We ran r²SCAN on Bi on Ga's site in zinc-blende GaAs (space group F-43m) (charge +2, atom: Bi with 4 As at 2.69 to 2.70 Å, part of the defect) and found that its ground-state Bader charge of Bi is 0.57 e. When B-site Bi (BiB) in ZrB2 (space group P6/mmm) is calculated with r²SCAN, the QTAIM atomic charge q(Bi) is -0.79 e, the μ(Bi) is 0 μB, the V_rel is 23.1 Å^3, the shortest bismuth-boron distance is 2.17 Å and the shortest bismuth-zirconium distance is 2.71 Å. We ran r²SCAN on Bi migration by the vacancy mechanism in NiSi (space group Pnma) (on Si's site, paired with a vacancy of Si, axes b < a < c) and found that its Bader charge on Bi at the saddle point is 0.41 e, its magnetic moment of Bi at the transition state is 0 μB, its relaxation volume at the saddle point is 13.1 Å^3, its d_min(Bi-Ni) at the TS is 2.44 Å and its d_min(Bi-Si) at the TS is 2.78 Å. We ran r²SCAN on substitutional Bi next to substitutional Ga (BiGe–GaGe) in Ge-I (at the measured lattice, charge 0, atom: Bi with 1 Ga at 2.68 Å and 3 Ge at 2.68 Å, part of the defect) and found that its ground-state Bader charge of Bi is -0.01 e.